Computed values

transition-state theory on PBEsol with r²SCAN+rVV10's prefactor predicts that a single Ga adatom on Al(100) (remark: the same calculation in r2SCAN+rVV10 missed its lab check on barriers; the prefactor is assumed, and may be tenfold off) has a per-path rate constant for adatom exchange with a surface atom at 25 °C of 4.2e+07 s⁻¹, a per-path rate constant for adatom exchange with a surface atom at 100 °C of 4.2e+08 s⁻¹, a per-path rate constant for adatom exchange with a surface atom at 250 °C of 5.9e+09 s⁻¹ and a per-path rate constant for adatom exchange with a surface atom at 400 °C of 2.5e+10 s⁻¹. transition-state theory on PBEsol with r²SCAN+rVV10's prefactor predicts that one Ni atom adsorbed on the Cu(100) slab with an applied equibiaxial tensile strain of 1.5% (remark: not checked against measurements; the prefactor is assumed, and may be tenfold off) has a per-path rate constant for adatom exchange with a surface atom at 25 °C of 250 s⁻¹, a per-path rate constant for adatom exchange with a surface atom at 100 °C of 28000 s⁻¹, a per-path rate constant for adatom exchange with a surface atom at 250 °C of 5.8e+06 s⁻¹ and a per-path rate constant for adatom exchange with a surface atom at 400 °C of 1.1e+08 s⁻¹. transition-state theory on r²SCAN+rVV10 gives isolated Al(ads) on biaxially strained Au(111) (ε = −1.5%, compressive) (remark: not checked against measurements; the prefactor is assumed, and may be tenfold off) a per-path rate constant for adatom exchange with a surface atom at 25 °C of 2e+08 s⁻¹, a per-path rate constant for adatom exchange with a surface atom at 100 °C of 1.4e+09 s⁻¹, a per-path rate constant for adatom exchange with a surface atom at 250 °C of 1.3e+10 s⁻¹ and a per-path rate constant for adatom exchange with a surface atom at 400 °C of 4.6e+10 s⁻¹.